0.14% Sn-doped Cu with 100 nm grains and Σ5(100) twist GBs
functional: DFT-PBE
E$_a$ of the host metal in the covered GB: 0.972 eV
ΔE (segregation): -0.733 eV

BeCs$_2$O$_2$(010) surface (P2$_1$/c)
functional: r2SCAN+rVV10
specific surface energy: 0.26 J/m^2

Nb$_4$SiSn$_2$V (I4/mcm), He in an interstitial position
functional: DFT-PBE
binding energy for single-He insertion: -4.09 eV
relaxation volume of one He interstitial: 9.1 Å3
Δμ$_{tot}$ of the cell upon incorporation of a single He atom: 0.00 μB

Sr2MgH6 (P-3m1)
functional: r2SCAN, harmonic
softest optical mode frequency at the Γ point (r2SCAN, negative for an unstable mode): -215 cm^-1
ω$_{max}$(Γ) (r2SCAN, no LO-TO splitting): 1322 cm^-1
lowest r2SCAN phonon frequency at zone-boundary points q = G/2 (negative if imaginary): 80 cm^-1
r2SCAN imaginary soft-mode frequency (most negative value, 0 if none): -215 cm^-1
highest phonon frequency calculated with r2SCAN: 1332 cm^-1

CDyRu$_2$Si (Cmcm)
functional: DFT-r2SCAN
mass density: 9.03 g/cm³
decomposition energy ΔE$_d$ (compound minus competing phases): -77 meV/atom
density of states at the Fermi level: 0.44 per eV per atom

threefold-coordinated oxygen vacancy adjacent to Ti in polar HfO$_2$ at Δμ(O) = −4.5 eV
functional: VASP (HSE06 single points, Freysoldt)
vertical trap depth of the first electron: 3.84 eV
binding energy (BE): 0.463 eV

GaMg$_3$O$_8$TaZn (R3m)
functional: DFT-r2SCAN
mass density: 5.67 g/cm³
decomposition energy ΔE$_d$ (compound minus competing phases): 42 meV/atom
atomisation energy per atom: 5.53 eV per atom

InLiPtSn(311) surface (F$\bar{4}$3m), a different cut
functional: r2SCAN+rVV10
specific surface energy: 0.55 J/m^2

As dissolved in Cu at 750°C under +0.8 GPa
functional: our DFT code (LDA)
remark: positive pressure is hydrostatic tension
E$_b$(solute–vacancy): 0.459 eV
solute–vacancy exchange migration energy E$_m$: 0.527 eV
relaxation volume of the solute: 4.77 Å3
log10 impurity diffusivity [cm^2/s]: -10.54

chalcopyrite BeCN2 (I-42d)
functional: DFT-HSE06
calculated direct gap E$_g$^dir: 5.18 eV

Au$_4$Sc$_4$Sr (P4/nmm)
functional: DFT-r2SCAN
formation energy per atom: -0.76 eV per atom

AcCaGe$_3$ (Cmcm)
functional: DFT-r2SCAN
mass density: 6.27 g/cm³
decomposition energy ΔE$_d$ (compound minus competing phases): 23 meV/atom
atomisation energy per atom: 4.16 eV per atom
density of states at the Fermi level: 0.48 per eV per atom

SnS containing 10^16.3 K atoms/cm³, grown at 300 °C and anion richness 0.7 (0 = anion-poor, 1 = anion-rich)
functional: VASP (PBEsol with hybrid band edges)
remark: an upper limit
log10 of the compensating charge density in e/cm³: 12

H$_2$KO$_4$V (Fdd2)
functional: B3LYP
formation energy per atom: -2.00 eV per atom

Ge grown at 1100 °C and doped with Al to 10^18.5 cm⁻³
functional: VASP (PBEsol)
remark: an upper limit
log10 of the compensating charge density in e/cm³: 12

In recoil in InP
functional: PBEsol with the dimer method
energy barrier to the displaced atom's return: 0.483 eV